* a-InGaZnO<sub>4</sub> at a low density of 5.53 g/cm³, Ga atom (neighbours O at 1.80, 1.89 and 1.90 Å; H at 1.58 Å; nearest metal In at 3.05 Å; 1.58 Å from the defect) at an O vacancy holding one H (charge +1; as H on metal; the missing O was bonded to 1 In, 2 Ga and 1 Zn; nearest metals Ga at 1.7 Å, In at 2.5 Å, Ga at 2.6 Å, Zn at 2.7 Å and Ga at 3.4 Å): r²SCAN ΔSCF (remark: not checked against measurements; a learned potential made the glass; without the cell's charged background, about 0.2 eV higher per unit of positive charge) Ga 2p core-level binding energy shift relative to the Ga average in the defect-free film -0.29 eV
* β-gallium sesquioxide, molybdenum-for-gallium substitution, charge +3, on the Ga site with 4 O at 1.84 to 1.87 Å, atom: Ga with 6 O at 1.88 to 2.34 Å, 3.6 Å from the defect: HSE06 ΔSCF on r²SCAN geometries (remark: such values missed their lab check, which had only other elements) Ga 2p core-level shift relative to the same site in the perfect crystal 1.12 eV, ΔE<sub>B</sub>(Ga 2p) relative to the perfect-crystal Ga site average 1.08 eV